When CdSn4Te5 (space group I4/mmm) is calculated with PET-OMat-S (machine-learned potential) (remark: without LO-TO splitting), the highest-frequency Γ mode without LO–TO splitting is 116 cm^-1. When BaIrO5 (space group P-1) is calculated with MACE-MPA-0 (machine-learned potential) (remark: without LO-TO splitting), the highest-frequency Γ mode without LO–TO splitting is 748 cm^-1. We ran PBEsol on MgSnP (space group P4/nmm) (remark: without LO-TO splitting) and found that its highest-frequency Γ mode without LO–TO splitting is 366 cm^-1. We ran PBEsol on La4PdZn (space group P4/mcc) (remark: without LO-TO splitting) and found that its highest-frequency Γ mode without LO–TO splitting is 133 cm^-1. When SrMgTiPt2 (space group I-4m2) is calculated with PBEsol (remark: without LO-TO splitting), the highest-frequency Γ mode without LO–TO splitting is 316 cm^-1. When ScPdAg (space group I4mm) is calculated with PET-OMat-S (machine-learned potential) (remark: without LO-TO splitting), the highest-frequency Γ mode without LO–TO splitting is 214 cm^-1. When Mn3Fe3Co (space group R3m) is calculated with MEAM (force field) (remark: not the ground state; without LO-TO splitting), the highest-frequency Γ mode without LO–TO splitting is 267 cm^-1. When MgAl2B6 (space group P6/mmm) is calculated with PBEsol (remark: without LO-TO splitting), the highest-frequency Γ mode without LO–TO splitting is 954 cm^-1.